compound  space group  method  transverse speed of sound in a polycrystal [km/s]  elastic Debye temperature [K]
HfThSi2O8  I-4m2  MACE-MPA-0 (machine-learned potential)  3.195  460.8